amorphous In-Ga-Zn oxide (In:Ga:Zn = 1:3:2), O atom (bonded to 1 Ga and 2 Zn; to 1 Ga and 3 Zn without the defect; 3.18 Å from the defect) at interstitial H (charge -1; as a hydroxyl; nearest metals Ga at 2.4 Å, Zn at 2.4 Å, In at 2.7 Å, Ga at 3.0 Å and Ga at 3.0 Å) | r²SCAN (remark: such values missed their lab check; a learned potential made the glass; metals trap two of the electrons, and in HSE06 such forms are almost never as stable as charge +1) | ¹⁷O quadrupolar coupling constant C_Q: 3.73 MHz | EFG tensor asymmetry: 0.55
periclase (MgO), Li–N defect pair (Li_Mg–N_O), charge +3, spin 1/2, about Cs symmetry, nucleus: Mg with 6 O at 2.03 to 2.38 Å, 3.3 Å from the atom with the most spin, mean of 2 alike | HSE (remark: the isotropic part lacks core polarization) | ²⁵Mg principal hyperfine coupling constant of smallest magnitude: -0.18 MHz | magnesium-25 hyperfine interaction along the principal axis of second-strongest coupling: -0.21 MHz | largest-magnitude principal value of the ²⁵Mg hyperfine tensor: -0.84 MHz
AlI₄* → AlI₃* + I* step on a θ-CuAl₂(101) slab with mixed Al/Cu termination | harmonic transition-state theory on r2SCAN+rVV10//rev-vdW-DF2 (remark: the same calculation in rev-vdW-DF2 missed its lab check on barriers) | log10 of the forward rate constant in s⁻¹ at 200 °C: 11.0 | log10 of the forward rate constant in s⁻¹ at 300 °C: 11.3 | log10 of the forward rate constant in s⁻¹ at 400 °C: 11.5 | 300 °C reverse rate constant per site at unit coverages, log10(k/s⁻¹): 0.3
hydroxylated monoclinic ZrO₂(1̄11) surface (4.5 bridging OH/nm²), C atom (bonded to 2 H and 2 C; one of 2 alike) of intact adsorbed tricarbonyl(1,3-cyclohexadiene)ruthenium, coverage 0.75 per nm² | r2SCAN ΔSCF on r2SCAN+rVV10 geometries (remark: not checked against measurements) | core-level C 1s binding-energy shift (relative to C bonded to 2 H and 2 C in gaseous Ru(chd)(CO)3): -0.41 eV | initial-state part of the C 1s shift (relative to C bonded to 2 H and 2 C in gaseous Ru(chd)(CO)3): 0.33 eV | final-state (screening) part of the C 1s shift (relative to C bonded to 2 H and 2 C in gaseous Ru(chd)(CO)3): -0.74 eV
(0001)-oriented wurtzite Al₀.₆₇Sc₀.₃₃N between shorted (111)-oriented platinum electrodes, 8 cation planes thick, ordered alloy with zigzag chains of the rarer cation, fcc Pt strained to fit the film, abrupt single-domain model, polarized from bottom to top, with one added N atom in the top electrode, one per 55 Å², neutral cell | r2SCAN+rVV10 (remark: not checked against measurements) | raw formation energy of an added N atom with respect to N₂ at 0 K: 0.69 eV | electron donation from the defect to the bottom electrode (BE) atoms by Bader partitioning: 0.08 | defect-induced Bader electron gain of the top electrode's own atoms: -0.68 | Bader charge of the added N: -0.68 e | depth of the added N past the electrode's first metal plane: 1.52 Å
In₂O₃(111) (bixbyite, clean surface), N atom (bonded to 2 C and Hf; one of 2 alike) of intact adsorbed Hf(NMe2)4, coverage 0.56 per nm² | HSE06 ΔSCF on r2SCAN+rVV10 geometries (remark: not checked against measurements) | N 1s ΔBE (ref.: N bound to 2 C and 1 Hf in gaseous Hf[N(CH3)2]4): -0.10 eV
amorphous oxide of Ga and Zn in the atomic ratio 2:1, O atom (bonded to 2 Ga and 1 Zn; 3.07 Å from the defect) (the lower in coupling of 2 such) at an O vacancy (charge +2; the missing O was bonded to 2 Ga and 1 Zn; nearest metals Ga at 2.3 Å, Zn at 2.3 Å, Ga at 2.4 Å, Ga at 3.1 Å and Ga at 3.4 Å) | r²SCAN (remark: such values missed their lab check; a learned potential made the glass) | ¹⁷O quadrupolar coupling constant C_Q: 4.35 MHz | EFG tensor asymmetry: 0.62
*MoOCl₄ → *MoCl₄ + *O on CO*-precovered Mo(110), 10.7 CO* nm⁻², 1.12 nm² cell | r2SCAN+rVV10//rev-vdW-DF2 (remark: this method puts whole depositions too far uphill; a pose with a barely broken bond is lower; an adsorbed state may be short-lived; it may split as it lands; a ligand has nearly left the adsorbed molecule) | energy of reaction with all species adsorbed separately: -1.93 eV
bare AlN (101̄0) substrate, surface Al atom (bonded to 3 N, and to C of the adsorbate; 0.1 Å above the adsorbate-free surface's top heavy atom) beside intact adsorbed AlEt3, coverage 1.08 per nm² | r2SCAN+rVV10 (remark: partly dissociated, with a bond stretched by over 18%; at best metastable, as a reacted form is lower) | minimum Al–N bond length: 1.87 Å | longest Al–N bond length: 1.90 Å | Al(surface)-C(adsorbate) bond distance: 2.08 Å
PtSi (Pnma, No. 62), free-standing [001] nanowire (d = 0.95 nm), 28 atoms per repeat, as Pt14Si14 | RPBE on rescaled r2SCAN geometries (remark: not checked against measurements; partly reconstructed from the ideal cut) | per-atom excess energy E_exc vs. bulk (0 K): 0.542 eV atom⁻¹ | excess energy normalized by the nominal surface area at 0 K: 1.34 J m⁻²
amorphous In-Ga-Zn oxide (In:Ga:Zn = 10:1:1), O atom (bonded to 3 In; 3.32 Å from the defect) at an O vacancy (charge +2; the missing O was bonded to 2 In and 2 Zn; nearest metals Zn at 2.2 Å, In at 2.3 Å, In at 2.5 Å, Zn at 2.5 Å and In at 3.4 Å) | r²SCAN (remark: not checked against measurements; a learned potential made the glass; without the cell's charged background, about 0.2 eV higher per unit of positive charge; with the core hole its sign may differ) | initial-state O 1s core-level binding energy shift relative to the O average in the defect-free film: -0.24 eV | initial-state oxygen 1s core-electron binding energy minus that of the same atom without the defect: 0.16 eV
amorphous oxide of In and Zn in the atomic ratio 1:5, O atom (neighbours Zn at 1.96 Å (which has 4 O), In at 2.13 Å (5 O), In at 2.20 Å (6 O), Zn at 2.23 Å (5 O)), defect-free, quenched sample 5, 1 eV broadening, energy scale calibrated to ZnO's measured peak | r2SCAN with half a core hole (remark: such values missed their lab check; a learned potential made the glass) | E_onset (O K-edge, σ = 0.25 Mb): 531.09 eV | intensity-weighted mean energy of the O K-edge absorption (528–548 eV): 538.38 eV | 1st peak energy in O K-XANES (of 5 peaks): 532.8 eV | hν at the 2nd of 5 O K-edge absorption maxima: 535.5 eV | oxygen K-edge NEXAFS peak position (3rd peak out of 5): 538.4 eV | E_peak (O K-edge XAS, peak 4 of 5): 540.3 eV